Computed values

H-covered Al(110) at a coverage of 4.4 H atoms/nm², starting from the clean surface, surface unit cell of 0.90 nm² / r2SCAN+rVV10 (remark: a rebuilt layer, which a real surface needn't reach; from a provisional projection) / ICOHP_avg,before of retained Al–Al back bonds for surface Al that ends up bonded to 1 added H -2.21 eV / final-state average ICOHP of the unbroken back bonds to Al of surface Al atoms having 1 added H neighbours -2.01 eV